{"compound": "Si–N bond cleavage by HF together with H₃O⁺ in the silicon nitride cluster model SiF₃-N(SiH₃)₂ in aqueous solution", "system": "associative reaction path, 1 M etchant as a preformed complex, 3 added explicit waters", "method": "PBE0-D3(BJ)/SMD//B3LYP-D4", "remark": "this method missed its lab check", "free energy of the product complex with respect to the isolated reactants at 25 °C [kJ/mol]": -30.3}
{"compound": "Si(110):H", "system": "reaction SiHCl3(g) + H* → SiHCl2* + HCl(g) (exchange with a surface group; the two bonds swap partners) at a surface Si atom, surface supercell of 1.25 nm²", "method": "transition-state theory on ωB97M-V//r²SCAN+rVV10 with a CCSD(T) cluster correction", "remark": "not checked against measurements", "log10 of the reaction rate per free site in s⁻¹ from the gas at 1 Torr and 400 °C": -16.9, "log10 of the reaction rate per free site in s⁻¹ from the gas at 1 Torr and 600 °C": -12.5, "log10 of the reaction rate per free site in s⁻¹ from the gas at 1 Torr and 800 °C": -9.7, "log10 of the reaction rate per free site in s⁻¹ from the gas at 1 Torr and 1000 °C": -7.7, "base-10 logarithm of the rate constant (s⁻¹) at 400 °C, with the adsorbed state as the initial state": -8.0, "base-10 logarithm of the rate constant (s⁻¹) at 600 °C, with the adsorbed state as the initial state": -3.2}